{"compound": "Co", "space_group": "P63/mmc, hexagonal", "system": "[0001] step on the (10-10) surface, unreconstructed, terrace ending in a close pair of planes, one layer high, from the vicinal (2-1-10) surface with terraces 3.7 Å wide, second lowest-energy edge termination in PBEsol, whose least coordinated atom is Co with 5 neighbours", "method": "LDA on rescaled PBEsol geometries", "remark": "such dipoles came out smaller than the few measured ones", "dipole moment per step-edge period μ_step (positive for a work function decrease) [D]": 0.287}